Calculations on 2H-NbS2 (P63/mmc) with HSE06 yield a calculated minimum vertical gap between the valence and conduction bands of 0.63 eV.
Calculations on SrTiF6 (I4/m) with HSE06 yield a calculated minimum vertical gap between the valence and conduction bands of 7.17 eV.
With HSE06, we obtain for LaOsO4 (Cmc21) a calculated minimum vertical gap between the valence and conduction bands of 2.28 eV, a ρ of 8.37 g/cm^3 and a formation energy with respect to competing phases of -28 meV atom⁻¹.
With r2SCAN, we obtain for HfTaN3 (R3c) a calculated minimum vertical gap between the valence and conduction bands of 2.10 eV.